Simulation summary

- ordered Mg0.25Cd0.5Zn0.25Te [R3m, No. 160], (0001) plane strained biaxially by -0.75%: DFT (r2SCAN) electron effective mass m* 0.13 m_0
- La5ScSb6 [C2/m, No. 12]: OFR2 DOS within ~0.4 eV of E_F 0.158 states/eV per atom
- ZrPd5In [P4/mmm, No. 123]: hybrid DFT (HSE06) (remark: without LO-TO splitting) maximum zone-center phonon frequency (no LO-TO splitting) 211 1/cm
- Fe6GeO8 [Fm-3m], at 6 GPa: N12 volume 11 Å³ per atom
- C6Al2Cl10N2S4 [P-1, No. 2], P = 2 GPa: PET-OMAD-S+D3(BJ) (machine-learned potential) (remark: without LO-TO splitting) maximum zone-center phonon frequency (no LO-TO splitting) 1528 1/cm
- Cs2PbCrCl6 [Fm-3m, No. 225], FM state: DFT (PBEsol) bulk modulus 32 GPa
- Y2FeAu [P4/mmm, No. 123], (001) plane strained biaxially by -1.5%: DFT (PBEsol) (remark: doubtful) DOS within ~0.2 eV of E_F 0.641 states/eV per atom, mean magnitude of the group velocity on the Fermi surface 4.233 10⁵ m/s, largest local magnetic moment (spin contribution) 0.100 Bohr magnetons, strain energy -1.892 meV atom⁻¹, spin polarisation in the vicinity of the Fermi level -24.07 %
- AuAl [Cmcm]: SG4 DOS within ~0.2 eV of E_F 0.254 states/eV per atom, mean magnitude of the group velocity on the Fermi surface 11.13 10⁵ m/s
- NbMo [R-3m, No. 166]: PBEsol+SOC (remark: doubtful: it includes the strain energy of another functional's geometry) total-energy difference E − E_Imm2 370.0 meV atom⁻¹
- ordered Zr0.5Ti0.5S2 [I-4, No. 82]: DFT (PBEsol) harmonic mean of the directional hole effective masses 2.035 m_0
- Y2Co5P2 [P4/mmm]: PBEsol+DMFT largest screened d-shell local moment in the paramagnetic phase 0.488 Bohr magnetons, largest instantaneous d-shell magnetic moment 1.470 Bohr magnetons, m*/m_band 1.601
- ZrGeO4 (zirconium germanate) [I41/amd, No. 141]: DFT (PBEsol) harmonic mean of the directional hole effective masses 2.196 m_0, arithmetic mean of the Voigt and Reuss shear moduli 84.38 GPa, VRH-averaged elastic modulus E 222.6 GPa, elastic stiffness constant C11 354.6 GPa, elastic stiffness constant C12 79.59 GPa